Task: estimate the rev-vdW-DF2 result for the dissociation of Mo(NH)Cl2* into MoCl2* and NH* on Mo/N-terminated β-Mo2N(001) (remark: this method puts whole depositions too far uphill).
Answer: reaction energy E_rxn, non-interacting separate adsorbates -0.16 eV

Q: What does scalar-relativistic PBE0 give for an isolated neutral Cr–Pb atom pair (lowest electronic state found, head-on collision, by centre-of-mass energy) (remark: not checked against measurements; lacks spin-orbit coupling, which matters here)?
A: The apsis of the collision at 1 eV is 2.113 Å, the apsis of the collision at 3 eV is 1.949 Å, the apsis of the collision at 10 eV is 1.711 Å, the apsis of the collision at 30 eV is 1.460 Å and the apsis of the collision at 100 eV is 1.162 Å.

Q: What does PBEsol on rescaled RPBE geometries give for interstitial He in Ni (Fm-3m) (ferromagnetic, under 1 bar of He, if no compound forms) (remark: not checked against measurements)?
A: The log10 of the helium solubility (atoms per host atom) at 100 °C is -68.2, the log10 of the helium solubility (atoms per host atom) at 400 °C is -40.3 and the log10 of the helium solubility (atoms per host atom) at 800 °C is -27.4.

Task: estimate the r2SCAN result for a Si dangling bond (backed by three Si, a centre of the Pb family) near the interface of HfO2/SiO2 on Si(110) (0.9 Å into the Si from interface 1, the upper (110) face of Si against SiO2, Fermi level at the VBM of Si, against H2 molecules) (remark: one site in one model; not checked against measurements).
Answer: defect formation energy from the H-passivated site, charge state +1 0.59 eV, defect formation energy from the H-passivated site, charge state 0 0.68 eV and defect formation energy from the H-passivated site, charge state -1 1.68 eV

Q: What does r2SCAN + a Boltzmann size-effect model give for CdAu3 (Pm-3m, #221) ((111) top surface, current along [10-1], single crystal with fully diffuse surfaces) (remark: not checked against measurements; its bulk resistivity comes from a calculation that missed its lab check)?
A: The electrical resistivity at T = 295 K for a square cross-section interconnect line with 5 nm width is 22.3 μΩ-cm, the electrical resistivity at T = 295 K for a square cross-section interconnect line with 10 nm width is 14.3 μΩ-cm and the electrical resistivity at T = 295 K for a square cross-section interconnect line with 20 nm width is 10.2 μΩ-cm.

Q: What does LAK + Landauer transport give for the Σ33 (225)[1-10] symmetric tilt grain boundary in fcc Au (remark: the same calculation in r2SCAN missed its lab check; may include another fault beside the boundary; a lower structure may exist; may depend on the cell's size; the boundary changed form in its last relaxation)?
A: The area-normalized resistance is 0.124 fΩ m², the average probability of electron reflection is 9.79 % and the areal Landauer conductance is 0.7882 ×10¹⁵ S/m².

Task: estimate the transition-state theory with Eckart tunneling on CCSD(T)//ωB97X-D3(BJ) result for the reaction of Rh(CH2CHCH2)(CO)2 with CH3OH to form Rh(CH3O)(CO)2 and CH3CHCH2 in the gas phase (remark: the same calculation in ωB97M-V missed its lab check on rates; its basis overbinds saddles with such heavy atoms, so the barrier is probably too low).
Answer: log₁₀[k∞(100 °C)/(cm³ molec⁻¹ s⁻¹)] -24.0, log₁₀[k∞(200 °C)/(cm³ molec⁻¹ s⁻¹)] -21.9, log₁₀[k∞(300 °C)/(cm³ molec⁻¹ s⁻¹)] -20.5 and log₁₀[k∞(400 °C)/(cm³ molec⁻¹ s⁻¹)] -19.6

Task: estimate the transition-state theory on ωB97M-V//r2SCAN+rVV10 result for the reaction O-H* + RuCpEt(CO)2 → O-Ru(C5H5)(CO)2* + C2H6 (RuCpEt(CO)2 = dicarbonyl(cyclopentadienyl)(ethyl)ruthenium) at a full inhibitor layer of bis(dimethylamino)dimethylsilane (bound by SiMe2(NMe2)2 + H* → SiC4H12N* + C2H7N; 0.7 per nm²) on methyl-terminated amorphous SiO2 with residual OH (2.8 Si-CH3 and 1.4 OH per nm²), a model of SiOCH (1.45 nm² cell, gas at 10 Pa) (remark: not checked against measurements; an unconfirmed saddle; one patch of a glass that a learned potential made; the separated products may be too high; the slab may have a lower form; with estimated vibrations).
Answer: log10 of the site-normalised net rate (s⁻¹) at 150 °C, parallel reactions not considered -19.4, log10 of the site-normalised net rate (s⁻¹) at 250 °C, parallel reactions not considered -15.9 and log10 of the site-normalised net rate (s⁻¹) at 350 °C, parallel reactions not considered -13.6